DFT results

Calculations on cobalt at the rhodium position (CoRh) (14-fold site) in Rh$_3$NiAl$_4$ in P4/mmm, #123 (1 in 12) with r2SCAN+rVV10 yield an energy of substitution of 1.38 eV.

With HSE06 hybrid DFT, we obtain for Te substituting for W in hexagonal WSi2 in P6222 (1 in 9) (remark: doubtful: it includes the strain energy of another functional's geometry) an energy of substitution of 7.14 eV.

Calculations on lanthanum at the strontium position (LaSr) in Sr$_2$MgPd$_3$Ge$_4$ in C222, #21 (1 in 6) with r2SCAN+SOC (remark: doubtful: it includes the strain energy of another functional's geometry) yield an energy of substitution of -0.94 eV.

With r2SCAN+rVV10, we obtain for sulfur at the fluorine position (SF) (site 1 of 2) in MgMoF$_6$ in C2/m, #12 (1 in 24) an energy of substitution of 4.16 eV.